{"formula": "SrGa(BO3)F2", "sg": "P-62c", "xc": "an optimally tuned hybrid (PBE-based, with a spin-orbit correction)", "calculated difference between the minimum direct gap and the fundamental gap with the optimally tuned hybrid functional [eV]": 0.23}
{"formula": "BaGa(BO3)F2", "sg": "P-62c", "xc": "an optimally tuned hybrid (PBE-based, with a spin-orbit correction)", "calculated difference between the minimum direct gap and the fundamental gap with the optimally tuned hybrid functional [eV]": 0.27}
{"formula": "Mg2Al2Se3S2", "sg": "P-3m1", "xc": "an optimally tuned hybrid (PBE-based, with a spin-orbit correction)", "calculated difference between the minimum direct gap and the fundamental gap with the optimally tuned hybrid functional [eV]": 0.00}
{"formula": "(C₄H₃O₂N₂F)(C₂H₃OF₃)", "sg": "P2₁", "xc": "an optimally tuned hybrid (PBE-based)", "calculated difference between the minimum direct gap and the fundamental gap with the optimally tuned hybrid functional [eV]": 0.00, "tuned short-range exact-exchange mixing parameter [%]": 42.3, "spread of the WF selected for tuning [Å²]": 4.58}
{"formula": "PbSb2O6-type SrSb₂O₆", "xc": "an optimally tuned hybrid (PBE-based, with a spin-orbit correction)", "calculated difference between the minimum direct gap and the fundamental gap with the optimally tuned hybrid functional [eV]": 0.22}
{"formula": "MgZn₂Se₃", "sg": "Cmc2₁", "xc": "an optimally tuned hybrid (PBE-based, with a spin-orbit correction)", "calculated difference between the minimum direct gap and the fundamental gap with the optimally tuned hybrid functional [eV]": 0.00}
{"formula": "Cd₃Ti₂O₇", "sg": "Cmc2₁", "xc": "an optimally tuned hybrid (PBE-based, with a spin-orbit correction)", "calculated difference between the minimum direct gap and the fundamental gap with the optimally tuned hybrid functional [eV]": 0.00}
{"formula": "orthorhombic LaScO3", "sg": "Pnma", "xc": "an optimally tuned hybrid (PBE-based, with a spin-orbit correction)", "calculated difference between the minimum direct gap and the fundamental gap with the optimally tuned hybrid functional [eV]": 0.00}
{"formula": "antipolar orthorhombic ZrO₂", "xc": "an optimally tuned hybrid (PBE-based, with a spin-orbit correction)", "calculated difference between the minimum direct gap and the fundamental gap with the optimally tuned hybrid functional [eV]": 0.13}
{"formula": "AgCdAlTe3", "sg": "C222", "xc": "an optimally tuned hybrid (PBE-based, with a spin-orbit correction)", "calculated difference between the minimum direct gap and the fundamental gap with the optimally tuned hybrid functional [eV]": 0.00}
{"formula": "Lu₄Zr₃O₁₂", "sg": "P1̄", "xc": "an optimally tuned hybrid (PBE-based, with a spin-orbit correction)", "calculated difference between the minimum direct gap and the fundamental gap with the optimally tuned hybrid functional [eV]": 0.12}
{"formula": "Mg₄TeSe₃", "sg": "R3m", "xc": "an optimally tuned hybrid (PBE-based, with a spin-orbit correction)", "calculated difference between the minimum direct gap and the fundamental gap with the optimally tuned hybrid functional [eV]": 0.00}